DFT results

When an isolated Co impurity in N4 Ti1 V3 in Pm-3m is calculated with DFT-r2SCAN (remark: it replaces V), the E_sol at the solubility limit is 1.00 eV, the relaxation volume ΔV_rel is -1.1 Å³ per solute atom and the impurity magnetic moment is 2.1 Bohr magnetons.
We ran DFT-r2SCAN on the (103) Ge2 Rh1 Y1 surface in Immm (top layer YGe2, then 2 Ge) and found that its surface energy γ is 1.23 J/m^2.
When the (0001) rhombohedral Bi2Te3 surface in R-3m (top layer Te, then Bi, from the bulk band edges) is calculated with r2SCAN+rVV10, the CBM depth below vacuum is 4.48 eV. When Bi2Te3 (R-3m) is measured, the electron affinity is 5.2 eV.
When the (001) Ag2 Ba1 Cu1 O8 V2 surface in P-1 (top layer half a plane of Cu, then O, O, Ag, O, V, O and Ba) is calculated with DFT-r2SCAN, the displacement of surface copper atoms away from the middle of the slab is -0.71 Å.